First-principles data

r2SCAN on HSE06 geometries run on hexagonal La2O3, defect pair of an yttrium dopant on a lanthanum site and a zirconium dopant on a lanthanum site, charge 0, spin 1/2, about Cs symmetry, nucleus: Zr with 5 O at 2.06 to 2.13 Å, part of the defect and with the most spin (remark: this charge is never the stable one; the isotropic part lacks core polarization; in a test radical the isotropic part was over 25% off the all-electron value) finished: ⁹¹Zr dipolar hyperfine term T (A∥ = a_iso + 2T) = -6.47 MHz
ωB97X-D3(BJ) run on gas-phase ligand exchange TaH3Cp2 + SiH3N(CH3)2 → TaH2(N(CH3)2)Cp2 + SiH4 finished: S(products) − S(reactants) at 298 K and 1 bar = -31.6 J/(mol K), zero-point energy correction to the reaction enthalpy = -3.8 kJ/mol
transition-state theory on RPBE//r2SCAN+rVV10 run on H-covered Ge(110) with one adatom bound to each topmost Ge, etch step Br2(g) → Br (on a further Ge and a further Ge) + Br (on a further H), with the surface's Ge-Ge and Ge-H parted, which frees HBr (the first reaction of Br2 near the Ge-Ge back bond of (*Ge)(*GeH)2GeH), 1.36 nm² cell (remark: r2SCAN+rVV10 missed its lab check on barriers; another bond may react more easily) finished: base-10 logarithm of the reaction rate in s⁻¹ per unoccupied site, starting from the gaseous reactant at 1 Torr and 25 °C = -10.3, base-10 logarithm of the reaction rate in s⁻¹ per unoccupied site, starting from the gaseous reactant at 1 Torr and 250 °C = -5.1, base-10 logarithm of the reaction rate in s⁻¹ per unoccupied site, starting from the gaseous reactant at 1 Torr and 600 °C = -2.3
optB88-vdW//rev-vdW-DF2 run on *HCHO → *CH2 + *O on Rh(111) predosed with chlorine to 6.0 atoms nm⁻², 1.01 nm² cell (remark: not checked against measurements) finished: reaction energy with each species adsorbed separately = 0.20 eV
optB88-vdW//rev-vdW-DF2 run on chlorine transfer to the surface (SiH3Cl* → SiH3* + Cl*) on Si-terminated Mo3Si(110) with an initial Si adatom density of 8.9 nm⁻², 1.35 nm² cell (remark: the same calculation in rev-vdW-DF2 missed its lab check on clean surfaces' barriers; it binds differently on the clean surface) finished: ETS(covered) − ETS(clean), both relative to the gas phase = 1.26 eV
HSE06 on r2SCAN geometries run on amorphous In-Ga-Zn oxide (In:Ga:Zn = 1:3:6), Ga atom (bonded to 4 O; 3.38 Å from the defect) at interstitial H (charge -1; as H on metal; nearest metals Zn at 1.6 Å, In at 2.2 Å, Zn at 2.6 Å, Ga at 2.7 Å and Ga at 3.1 Å) (remark: such values missed their lab check; a learned potential made the glass; usually not the lowest form at this charge; includes a lasting rearrangement of the glass; the sign means little, as η is near 1) finished: C_Q(⁷¹Ga) = -14.7 MHz
r2SCAN+rVV10 on rev-vdW-DF2 geometries run on pristine Pt(111), ordered monolayer of the phosphonic acid C11H23O3P (R-PO(OH)2 → RPO3H* + ½ H2, R = undec-10-enyl) (remark: this kind of calculation missed its lab check; at one density or more, includes a rearrangement of the surface) finished: most stable coverage by energy per molecule (among 3.75, 4.28 and 5) = 5.00 molecules/nm²
r2SCAN+rVV10//rev-vdW-DF2 run on hydrogen transfer to the surface (CHC* → C2* + H*) on Si-terminated NbSi2(10-12) with an initial Si adatom density of 11.7 nm⁻², 1.53 nm² cell (remark: not checked against measurements; the surface itself rearranges; the layer rearranges into a lower form than its reference; the layer has a lower arrangement that the search missed) finished: reaction energy with each species adsorbed separately = 0.22 eV
PW6B95-D3(BJ)//ωB97X-D3(BJ) run on metathesis reaction Mo(CH2CHCH2)4 + Si2H6 → MoH(CH2CHCH2)3 + CH2CHCH2SiH2SiH3 in the gas phase (remark: not checked against measurements; part of the path wasn't followed, so the barrier may be higher) finished: singlet TS enthalpy relative to isolated reactants (T = 298 K) = 117.8 kJ/mol
B2GP-PLYP-D3(BJ)//ωB97X-D3(BJ) run on the gas-phase dissociative electron attachment e⁻ + CoH(cod) → Co(cod)⁻ + H, cod: 1,5-cyclooctadiene (remark: not checked against measurements; a ground state's spin is unsure; spin-contaminated; an electronic state is unsure) finished: thermodynamic energy threshold E_thr at 0 K = 2.52 eV
harmonic transition-state theory on RPBE//rev-vdW-DF2 run on Al(CH3)2ClI(ads) → Al(CH3)ClI(ads) + CH3(ads) on η2-phase CuAl(001), Al/Cu-terminated, Miller indices referred to axes b < c < a finished: lg(k_fwd/s⁻¹) at 200 °C = 1.4, lg(k_fwd/s⁻¹) at 300 °C = 3.2, lg(k_fwd/s⁻¹) at 400 °C = 4.5, lg(k_rev/s⁻¹) at 300 °C, site-normalised, unit coverages = -1.2
transition-state theory on rev-vdW-DF2//r2SCAN+rVV10 run on hydrogen-terminated Si(001)-2×1 surface with SB steps in the rebonded configuration, reaction SiH3(g) + H* → SiH4(g) (abstraction by a radical) at a surface Si atom that is rebonded to a step, 4.73 nm² cell (remark: r2SCAN+rVV10 missed its lab check on barriers; a barrierless path may exist; the surface has already gained unpaired spins) finished: log10 of the rate coefficient in s⁻¹ for crossing the barrier out of the adsorbed state at 400 °C = 11.5, log10 of the rate coefficient in s⁻¹ for crossing the barrier out of the adsorbed state at 600 °C = 12.3
GGA-PBEsol run on boundary diffusion of B in fcc Ir along the Σ11 (113)[1-10] symmetric tilt boundary (remark: the same calculation in r2SCAN missed its lab check) finished: diffusion activation energy along [1-10], including any defect formation = 2.39 eV, diffusion activation energy along [33-2], including any defect formation = 2.81 eV, minimum activation energy over directions, referenced to bulk diffusion = -0.11 eV, difference between grain-boundary and bulk activation energies plus segregation energy (lowest-barrier direction) = -1.37 eV
rev-vdW-DF2 + harmonic transition-state theory run on outward migration of hydrogen at Mo(111), the most weakly bound atom of an adsorbed layer of 9.7 H atoms/nm² (5 per cell), with the others left on the surface, from its most stable site 2.15 to 4.3 Å deep to that up to 2.15 Å deep, no tunneling (remark: not checked against measurements) finished: rate constant at 200 °C expressed as log₁₀(k/s⁻¹) = 11.7, rate constant at 300 °C expressed as log₁₀(k/s⁻¹) = 12.0, rate constant at 400 °C expressed as log₁₀(k/s⁻¹) = 12.2
r²SCAN run on non-crystalline In-Ga oxide of metal composition In:Ga = 3:1, In atom (bonded to 5 O; 3.77 Å from the defect) at interstitial H (charge +1; as a hydroxyl; nearest metals In at 2.4 Å, In at 2.6 Å, Ga at 2.8 Å, In at 2.8 Å and In at 3.0 Å) (remark: such values missed their lab check, which had only other elements; a learned potential made the glass; includes a lasting rearrangement of the glass) finished: ¹¹⁵In nuclear quadrupole coupling constant (C_Q) = 222 MHz, asymmetry ηQ of the quadrupole coupling tensor = 0.43
r²SCAN run on monoclinic Ga2O3, defect pair of a beryllium dopant on a gallium site and a magnesium dopant on a gallium site, in its lowest form at each charge (remark: not checked against measurements) finished: lowest principal value of the force dipole tensor at defect charge q = 0 (positive when it dilates the crystal) = -2.0 eV, P2 (q = 0), elastic dipole tensor eigenvalue with P1 ≤ P2 ≤ P3 (positive for expansion) = 0.0 eV, largest eigenvalue of the defect force-dipole tensor at charge 0 (positive when the defect expands the lattice) = 2.5 eV
RPBE run on LiF (Fm-3m), in tension along [100], other stresses relaxed finished: true stress in tension at 1% strain = 0.57 GPa, true stress in tension at 2.5% strain = 1.31 GPa, true stress in tension at 5% strain = 2.20 GPa, true stress in tension at 7.5% strain = 2.80 GPa
r2SCAN+rVV10 run on bare Al(111), reaction NH3 → NH2* + H* (dissociative adsorption), 1.10 nm² cell (remark: this method missed its lab check on barriers) finished: activation barrier relative to the adsorbed state = 1.35 eV, apparent activation energy (TS relative to the separated reactants) = 0.59 eV, reverse barrier = 0.62 eV
HISS run on α-Al2O3 (R-3c), Te on O's site, net spin 1 μB at charge -1 and 0 μB at charge -2 (remark: one charge is never the lowest (negative U); this method missed its lab check) finished: double acceptor level (-/2-) above Ev = 8.52 eV, double acceptor level (-/2-) below Ec = 0.93 eV
r²SCAN run on amorphous mixed oxide of indium, gallium and zinc in the atomic proportions 1:4:1, Zn atom (bonded to 4 O; to 5 O without the defect; 3.34 Å from the defect) at an O vacancy holding two H (charge 0; as two H on metals; the missing O was bonded to 3 Ga; nearest metals Ga at 2.1 Å, Ga at 2.3 Å, Ga at 2.9 Å, Zn at 3.0 Å and Ga at 3.2 Å) (remark: not checked against measurements; a learned potential made the glass; includes a lasting rearrangement of the glass; with the core hole its sign may differ) finished: initial-state Zn 1s core-level binding energy shift relative to the Zn average in the defect-free film = -0.22 eV, initial-state Zn 1s core-level binding energy shift relative to the same atom in the defect-free structure = -0.10 eV
PBEsol on r2SCAN geometries run on reconstructed NH2- and NH-terminated amorphous Si3N4 surface with 1.7 HF/nm² added, recoil ejection of Si(NH2)2 from the surface, kick along the outward normal to the group Si(NH2)2 as a whole, which has 2 Si-N bonds to the surface and whose Si lies 1.98 Å below the highest atom, 1.16 nm² cell at 0 K (remark: not checked against measurements; a learned potential made the glass) finished: energy required to fully detach neutral Si(NH2)2 without re-optimisation of either fragment = 8.90 eV
r2SCAN on HSE06 geometries run on wurtzite GaN (P63mc), Mn on Ga's site next to a vacancy of Ga, charge +2, spin 5/2, about Cs symmetry, nucleus: N with 3 Ga at 1.93 to 1.94 Å, 5.13 Å from the atom with the most spin (remark: a state with opposed spins is lower; the ground state is unsure; in a test radical the isotropic part was over 25% off the all-electron value) finished: a_iso(¹⁴N) = 12.1 MHz, ¹⁴N anisotropic hyperfine constant b (A∥ = a + 2b) = 7.70 MHz
r2SCAN+rVV10//rev-vdW-DF2 run on reaction Ni(CH2CHCH2)(Cp)* + H* → Ni(Cp)* + CH3CHCH2* on Al-terminated Ni2Al3(10-11) (remark: the same calculation in rev-vdW-DF2 missed its lab check; only an estimate, as no saddle converged) finished: Ea relative to separately adsorbed reactants = 1.15 eV
ωB97M-V/SMD//B3LYP-D4 run on the aqueous oxidation of the Si-Ge bond of SiF3-Ge(SiH3)3 (a cluster model of SiGe) by HO2⁻, 3 further explicit waters, etchant at 1 mol/L, multistep oxidation (remark: this method missed its lab check; the change with temperature is unreliable; ωB97M-V's barriers for Ge and SiGe are far above those from measured etch rates) finished: maximum Gibbs energy rise from the reactants or any minimum to a later transition state at 80 °C = 39.4 kJ/mol, lg(k/s⁻¹) per bond from Eyring theory at 80 °C and c(etchant) = 1 mol/L = 7.0